[r2SCAN] La2Co2GeSi [P4mm]: elastic stiffness constant C11 = 137 GPa, elastic stiffness constant C12 = 20.8 GPa, elastic stiffness constant C13 = 41.9 GPa, elastic stiffness constant C33 = 59.1 GPa, elastic stiffness constant C44 = 22.9 GPa, elastic stiffness constant C66 = 74.4 GPa
[r2SCAN] BaRhSbO₆ [P312]: effective mass of electrons = 32.00 m0
[r²SCAN+rVV10] K₃GdI₆ [C2]: mean Bader charge on potassium atoms = 0.83 e, mean Bader charge on gadolinium atoms = 1.90 e, mean Bader charge on iodine atoms = -0.73 e
[r2SCAN] Mg₁₅Al [P6̄m2]: principal component of the electric field gradient at the aluminum site = 0.04 ×10²¹ V/m²